Computed values

amorphous InGaZnO$_4$ quenched at 270 K/ps, O atom (bonded to 1 In and 2 Ga; 3.18 Å from the defect) at an O vacancy holding one H (charge +1; as H on metal; the missing O was bonded to 1 In, 1 Ga and 1 Zn; nearest metals Ga at 2.0 Å, In at 2.1 Å, Zn at 2.7 Å, In at 3.1 Å and Ga at 3.4 Å) by r²SCAN (remark: such values missed their lab check; a learned potential made the glass) -> quadrupole coupling C_Q of ¹⁷O 5.62 MHz, field-gradient asymmetry η 0.45
bare ruthenium (0001) substrate, band of the B-F stretch of F bonded to B (one mode per cell) at the reacting site before the step F* + BF2* → BF3 (earlier: BF3 dissociates at its bond to F), lateral cell size 1.0 nm² by r2SCAN+rVV10 (remark: such values missed their lab check in r2SCAN+rVV10) -> harmonic wavenumber 1230 cm-1
amorphous SiO2 with 4.1 OH per nm², reaction O-[C4H12NSi]* + RuCp2 → O-Ru(C5H5)* + [C4H12NSi]C5H5 (RuCp2 = bis(cyclopentadienyl)ruthenium) at a full inhibitor layer of bis(dimethylamino)dimethylsilane (bound by SiMe2(NMe2)2 + H* → SiC4H12N* + C2H7N; 2.1 per nm²), less one molecule per cell,, 1.45 nm² cell by ωB97M-V//r2SCAN+rVV10 (remark: not checked against measurements; a higher saddle may lie on the way; from a constrained structure, not a true saddle; one patch of a glass that a learned potential made; the reference layer relaxed to a lower form; the slab has a lower form) -> transition-state energy (relative to the separated reactants) 3.07 eV, activation barrier (from the adsorbed state) 3.88 eV
amorphous HfO2 with 6.7 OH per nm², reaction O-[C4H12NSi]* + Hf(MeCp)2Me2 → O-Hf(MeCp)2Me* + [C4H12NSi]Me (Hf(MeCp)2Me2 = dimethylbis(methylcyclopentadienyl)hafnium) at a full inhibitor layer of bis(dimethylamino)dimethylsilane (bound by SiMe2(NMe2)2 + H* → SiC4H12N* + C2H7N; 1.7 per nm²), less one molecule per cell,, 1.19 nm² cell, gas at 10 Pa by transition-state theory on ωB97M-V//r2SCAN+rVV10 (remark: not checked against measurements; an unconfirmed saddle; one patch of a glass that a learned potential made; other bonds change too; with estimated vibrations) -> log10 of the rate constant of the reaction from the adsorbed state in s⁻¹ (250 °C) -16.5
otherwise H-covered Si(110), band of the Si-H stretch of SiH bonded to Ge and two Si (one mode per cell) at the reacting site after the step SiH2Cl* → SiH* + HCl(g) (at two bonded surface atoms (Ge-SiH2Cl and Ge-H)), 1.3 nm² cell by GGA-PBEsol (remark: the product may have lower forms) -> harmonic wavenumber 2079 cm-1